Relaxed structures from a DFT study of the reaction AsH3(g) + Cl* → AsH2* + HCl(g) (exchange with a surface group; the two bonds swap partners) at a surface Ge atom on Cl-covered Ge(110)

They can include metastable forms and reference structures, such as a clean host or a free molecule. Learned potentials proposed many of the starting structures, and made any amorphous part.

A slab (AsCl12Ge60H15), relaxed in r2SCAN+rVV10 with the first 24 atoms held:
88
Lattice="12.0007 0 0 0 11.3144 0 0 0 27.5" pbc="T T F"
H 0 0.889 6
H 4 0.889 6
H 8.001 0.889 6
H 2 3.354 6
H 6 3.354 6
H 10.001 3.354 6
H 0 6.546 6
H 4 6.546 6
H 8.001 6.546 6
H 2 9.011 6
H 6 9.011 6
H 10.001 9.011 6
Ge 0 0 7.257
Ge 4 0 7.257
Ge 8.001 0 7.257
Ge 2 4.243 7.257
Ge 6 4.243 7.257
Ge 10.001 4.243 7.257
Ge 0 5.657 7.257
Ge 4 5.657 7.257
Ge 8.001 5.657 7.257
Ge 2 9.9 7.257
Ge 6 9.9 7.257
Ge 10.001 9.9 7.257
Ge 2 2.821 9.221
Ge 6 2.82 9.219
Ge 10.001 2.822 9.221
Ge 2 8.478 9.22
Ge 6 8.478 9.221
Ge 10.001 8.478 9.22
Ge 0 1.411 9.252
Ge 4 1.411 9.252
Ge 8 1.41 9.252
Ge 0.001 7.067 9.253
Ge 4 7.068 9.252
Ge 8.001 7.068 9.252
Ge 2 4.244 11.194
Ge 6.001 4.245 11.188
Ge 10.001 4.246 11.192
Ge 2 9.903 11.191
Ge 6.001 9.903 11.192
Ge 10.002 9.903 11.191
Ge 0.001 5.652 11.263
Ge 4 5.652 11.26
Ge 8.001 5.653 11.261
Ge 0 11.311 11.26
Ge 4 11.309 11.261
Ge 8.001 11.309 11.262
Ge 6.001 2.805 13.14
Ge 10.001 2.808 13.148
Ge 2 8.465 13.146
Ge 6.001 8.466 13.148
Ge 10.002 8.465 13.145
Ge 2 2.807 13.151
Ge 0 1.425 13.27
Ge 4 1.426 13.27
Ge 8.001 1.425 13.27
Ge 0.001 7.082 13.272
Ge 4.001 7.085 13.267
Ge 8.001 7.084 13.269
Ge 2.002 4.251 15.08
Ge 6.001 4.252 15.064
Ge 10.002 4.25 15.079
Ge 2.003 9.907 15.075
Ge 6.003 9.908 15.079
Ge 10.001 9.908 15.075
Ge 0.001 5.583 15.231
Ge 4.002 5.586 15.221
Ge 8.001 5.583 15.225
Ge 0.002 11.238 15.227
Ge 4.003 11.241 15.228
Ge 8.002 11.242 15.229
Cl 6.001 3.027 16.822
Cl 10.001 3.033 16.84
Cl 2.003 8.687 16.835
Cl 6.002 8.692 16.843
Cl 9.993 8.683 16.832
Cl 2.013 3.046 16.851
Cl 0.005 0.482 17.303
Cl 4 0.481 17.306
Cl 8.005 0.481 17.307
Cl -0.001 6.134 17.309
Cl 4.011 6.131 17.303
Cl 7.986 6.124 17.308
H 4.732 4.108 19.763
H 5.689 6.044 20.024
As 6.053 4.601 20.321
H 5.48 4.699 21.723

A slab (AsCl12Ge60H15), relaxed in r2SCAN+rVV10 with the first 24 atoms held:
88
Lattice="12.0007 0 0 0 11.3144 0 0 0 27.5" pbc="T T F"
H 0 0.889 6
H 4 0.889 6
H 8.001 0.889 6
H 2 3.354 6
H 6 3.354 6
H 10.001 3.354 6
H 0 6.546 6
H 4 6.546 6
H 8.001 6.546 6
H 2 9.011 6
H 6 9.011 6
H 10.001 9.011 6
Ge 0 0 7.257
Ge 4 0 7.257
Ge 8.001 0 7.257
Ge 2 4.243 7.257
Ge 6 4.243 7.257
Ge 10.001 4.243 7.257
Ge 0 5.657 7.257
Ge 4 5.657 7.257
Ge 8.001 5.657 7.257
Ge 2 9.9 7.257
Ge 6 9.9 7.257
Ge 10.001 9.9 7.257
Ge 2 2.821 9.22
Ge 6.001 2.821 9.219
Ge 10 2.821 9.22
Ge 2 8.477 9.217
Ge 6 8.479 9.22
Ge 10.001 8.478 9.219
Ge 0 1.411 9.252
Ge 4 1.411 9.252
Ge 8 1.411 9.253
Ge 0 7.068 9.253
Ge 4.001 7.068 9.253
Ge 8 7.068 9.252
Ge 2 4.246 11.19
Ge 6.001 4.246 11.188
Ge 10 4.245 11.19
Ge 2 9.903 11.184
Ge 6.001 9.902 11.192
Ge 10.001 9.902 11.189
Ge 0 5.652 11.263
Ge 4.001 5.653 11.263
Ge 8.001 5.653 11.263
Ge 0 11.31 11.262
Ge 4 11.31 11.263
Ge 8.001 11.31 11.264
Ge 2 2.81 13.145
Ge 6.001 2.809 13.143
Ge 10.001 2.809 13.145
Ge 2.001 8.462 13.134
Ge 6.001 8.464 13.147
Ge 10 8.464 13.142
Ge 0 1.428 13.271
Ge 4 1.429 13.272
Ge 8.001 1.427 13.274
Ge 0 7.083 13.273
Ge 4.001 7.082 13.274
Ge 8.001 7.082 13.274
Ge 5.999 4.248 15.073
Ge 10.003 4.25 15.076
Ge 1.998 4.25 15.076
Ge 2.001 9.91 15.055
Ge 6 9.907 15.076
Ge 10.001 9.907 15.069
Ge 0 5.586 15.236
Ge 3.999 5.581 15.235
Ge 8.001 5.579 15.232
Ge 0 11.239 15.227
Ge 4 11.241 15.228
Ge 8.001 11.24 15.232
Cl 1.994 3.012 16.825
Cl 5.999 3.003 16.817
Cl 10.009 3.01 16.824
Cl 2.007 8.656 16.794
Cl 5.997 8.675 16.828
Cl 10.002 8.667 16.817
Cl 0.007 0.451 17.314
Cl 3.985 0.456 17.314
Cl 8.007 0.463 17.315
Cl 0.009 6.128 17.318
Cl 4 6.118 17.318
Cl 7.998 6.121 17.314
H 11.611 9.323 19.446
H 1.616 10.057 19.851
As 0.846 8.783 20.138
H 0.382 9.303 21.485

A slab (AsCl11Ge60H14), relaxed in r2SCAN+rVV10 with the first 24 atoms held:
86
Lattice="12.0007 0 0 0 11.3144 0 0 0 27.5" pbc="T T F"
H 0 0.889 6
H 4 0.889 6
H 8.001 0.889 6
H 2 3.354 6
H 6 3.354 6
H 10.001 3.354 6
H 0 6.546 6
H 4 6.546 6
H 8.001 6.546 6
H 2 9.011 6
H 6 9.011 6
H 10.001 9.011 6
Ge 0 0 7.257
Ge 4 0 7.257
Ge 8.001 0 7.257
Ge 2 4.243 7.257
Ge 6 4.243 7.257
Ge 10.001 4.243 7.257
Ge 0 5.657 7.257
Ge 4 5.657 7.257
Ge 8.001 5.657 7.257
Ge 2 9.9 7.257
Ge 6 9.9 7.257
Ge 10.001 9.9 7.257
Ge 2 2.822 9.221
Ge 6 2.819 9.212
Ge 10.001 2.818 9.219
Ge 11.999 7.07 9.25
Ge 2 8.477 9.217
Ge 5.999 8.478 9.22
Ge 10.001 8.483 9.222
Ge 0.002 1.409 9.256
Ge 3.999 1.41 9.251
Ge 7.999 1.408 9.254
Ge 3.999 7.066 9.258
Ge 8.002 7.07 9.251
Ge 2.001 4.247 11.191
Ge 5.997 4.25 11.172
Ge 10.003 4.244 11.187
Ge 2.003 9.894 11.192
Ge 5.996 9.896 11.194
Ge 10 9.912 11.192
Ge 0 5.654 11.256
Ge 4 5.656 11.275
Ge 8.001 5.652 11.258
Ge 0.008 11.311 11.273
Ge 3.997 11.307 11.26
Ge 7.993 11.312 11.27
Ge 5.984 2.826 13.125
Ge 10.003 2.801 13.139
Ge 2.014 8.44 13.138
Ge 5.992 8.453 13.148
Ge 10 8.465 13.137
Ge 2.001 2.831 13.16
Ge 0.01 1.428 13.29
Ge 3.992 1.436 13.259
Ge 7.988 1.447 13.27
Ge 4.007 7.045 13.32
Ge 8.002 7.083 13.268
Ge 11.997 7.082 13.264
Ge 5.942 4.28 15.039
Ge 10.001 4.241 15.065
Ge 2.056 4.291 15.082
Ge 2.016 9.894 15.055
Ge 6.012 9.926 15.055
Ge 9.995 9.905 15.066
Ge 0.007 5.568 15.205
Ge 7.983 5.555 15.201
Ge 0.007 11.219 15.241
Ge 4.004 11.248 15.214
Ge 8.01 11.26 15.224
Ge 4.005 5.691 15.394
Cl 6.071 2.921 16.71
Cl 1.949 3.001 16.803
Cl 10.016 3.002 16.815
Cl 2.051 8.637 16.811
Cl 6.012 8.72 16.833
Cl 9.942 8.669 16.817
Cl 0.009 0.425 17.331
Cl 8.031 0.439 17.322
Cl 3.98 0.468 17.3
Cl 7.929 6.098 17.293
Cl 11.929 6.143 17.288
As 4.083 6.211 17.793
H 2.603 5.894 17.908
H 4.423 4.738 17.99
